Computed values

Formula & Space group & System & Method & Result \\
\hline
W$_{2}$TeO$_{9}$ & P4/mmm & -1% equibiaxial strain in (001) & PET-OMAD-S (machine-learned potential) & strain-induced change in total energy 5.134 meV/atom; mean in-plane stress (negative in compression) -6.000 GPa \\
ordered InP$_{0.5}$As$_{0.5}$ & P-4m2 & -0.8% equibiaxial strain in (110) & LDA & strain-induced change in total energy 0.908 meV/atom; mean in-plane stress (negative in compression) -0.706 GPa \\
Cd3In2SnO8 & Cm & -0.8% biaxial strain in the (010) plane & SevenNet-l3i5+D3(BJ) (machine-learned potential) & strain-induced change in total energy 0.800 meV/atom; mean in-plane stress (negative in compression) -1.104 GPa \\
Cu$_{3}$Pt$_{2}$Co$_{3}$ & P4mm & -1% equibiaxial strain in (001) & SevenNet-l3i5 (machine-learned potential) & strain-induced change in total energy 1.747 meV/atom; mean in-plane stress (negative in compression) -2.271 GPa \\
Nb$_{3}$Ta$_{4}$C$_{7}$ & R-3m & -1% equibiaxial strain in (0001) & PET-OMat-S (machine-learned potential) & strain-induced change in total energy 3.587 meV/atom; mean in-plane stress (negative in compression) -5.180 GPa \\
ordered Zr$_{0.2}$Ti$_{0.8}$N & C2/m & -2% uniaxial deformation along [010] & PET-OMat-S (machine-learned potential) & strain-induced change in total energy 4.647 meV/atom; axial stress under uniaxial loading (tensile positive) -7.418 GPa \\
Al$_{6}$Cu$_{3}$Pt & Pm & +1% uniaxial deformation along [001] & PET-MAD-S 1.6 (machine-learned potential) & strain-induced change in total energy 0.851 meV/atom; axial stress under uniaxial loading (tensile positive) 1.829 GPa \\
ordered CdS$_{0.875}$Se$_{0.125}$ & P3m1 & +3% uniaxial deformation along [1-100] & LDA & strain-induced change in total energy 3.574 meV/atom; axial stress under uniaxial loading (tensile positive) 1.608 GPa \\
Zn2SeTe & R3m & -3% biaxial strain in the (0001) plane, other dimensions held & Stillinger-Weber (force field) & strain-induced change in total energy 33.82 meV/atom; mean in-plane stress (negative in compression) -7.871 GPa \\
CuAu-ordered In$_{0.5}$Ga$_{0.5}$Sb & P-4m2 & -3% equibiaxial strain in (110) & PET-MAD-S 1.6 (machine-learned potential) & strain-induced change in total energy 12.54 meV/atom; mean in-plane stress (negative in compression) -2.150 GPa \\
Se (selenium) & P3$_{1}$21 & +3% (0001) biaxial strain, out-of-plane dimension fixed & PBEsol+D3(BJ) & strain-induced change in total energy 6.919 meV/atom; mean in-plane stress (negative in compression) 1.859 GPa \\
W$_{2}$SrBaO$_{8}$ & I-4 & +0.75% equibiaxial strain in (001) & LDA & strain-induced change in total energy 0.745 meV/atom; mean in-plane stress (negative in compression) 1.045 GPa \\